Compound  Space group  System  Method  Remark  Result  lab value
Cd4SSe3  Pmn21  at 6 GPa  r2SCAN meta-GGA  without LO-TO splitting  maximum zone-center phonon frequency (no LO-TO splitting) 306 cm⁻¹  -
B20 RuGe  P213  -  HSE06 hybrid DFT  -  enthalpy of formation -0.46 eV per atom  -
monoclinic RaTe2  #15  -  DFT (PBEsol)  -  incompressibility 26 GPa  -
B3 beryllium sulfide  -  +2% biaxial strain in the (111) plane  GAM  -  computed electronic band gap 3.69 eV  unstrained BeS (F-43m): band gap 5.5 eV
Ta3NbS8  R-3m  -  r2SCAN+D3(BJ)  -  enthalpy of formation -1.26 eV per atom  -
Cu2CdSnSeSTe2  Cm  -  BEEF-vdW  -  atomic volume 28.0 Å3/atom  -
orthorhombic SiSSe  #46  +2% biaxial strain in the (010) plane  PBEsol+D3  doubtful: it relaxed to a cell whose proportions differ from the given one's by over 8%; without LO-TO splitting  maximum zone-center phonon frequency (no LO-TO splitting) 565 cm⁻¹  -
Hf2Nb2Al3  P6/mmm  -  HSE06 hybrid DFT  -  density of states within about 0.2 eV of the Fermi energy 0.511 states/eV per atom; Hill shear modulus 88.34 GPa; aggregate Young's modulus Y (VRH) 218.9 GPa; elastic stiffness c11 285.8 GPa; elastic stiffness c12 67.92 GPa; elastic stiffness c13 82.44 GPa  -
orthorhombic Ga2Ta3B2  #71  -  HSE12  -  computed electronic band gap 0.00 eV  -
tetragonal Al2CuPt  #119  -  r2SCAN+rVV10  -  density of states within about 0.2 eV of the Fermi energy 0.214 states/eV per atom; ⟨vF⟩ 8.631 10⁵ m/s; Drude plasma energy ħω_p averaged over directions 6.127 eV; basal-plane Drude plasma energy ħω_p 6.747 eV; Drude plasma energy ħω_p along the c axis 4.643 eV; directionally averaged resistivity–mean free path product 14.42 10⁻¹⁶ Ω m²  -
Sr2Sb2O2S3  C2/m  -1.2% biaxial strain in the (001) plane  DFT (PBEsol)  doubtful  mean high-frequency relative permittivity 9.195; directionally averaged long-wavelength refractive index 3.032  -
cubic AlCu  #221  +0.8% biaxial strain in the (001) plane  HSE06 hybrid DFT  -  lowest zone-center optical phonon frequency (negative if imaginary) 238.8 cm⁻¹  -